DFT results

amorphous InGaZnO₄ with a low mass density of 5.24 g cm⁻³, In atom (bonded to 4 O; 2.18 Å from the defect) at an O vacancy (charge 0; the missing O was bonded to 1 In, 1 Ga and 1 Zn; nearest metals Ga at 1.4 Å, Zn at 1.8 Å, In at 2.2 Å, Zn at 3.0 Å and In at 3.5 Å)
functional: DFT (r2SCAN)
remark: such values missed their lab check, which had only other elements; a learned potential made the glass
¹¹⁵In quadrupole coupling C_Q (eQV_zz/h): 281 MHz
quadrupole asymmetry parameter η: 0.89